Simulation summary

Calculations on NbW3Se6Te2 (space group No. 6) (ε = +1.6% along [010], all other strain components zero) with optB88-vdW yield a theoretical VBM–CBM gap of 0.00 eV.

With PBEsol, we obtain for SiGe (space group I-4m2) (+2% uniaxial strain along [110]) a lowest q = 0 optical phonon frequency ν_opt (minus sign if imaginary) of 78.14 cm-1.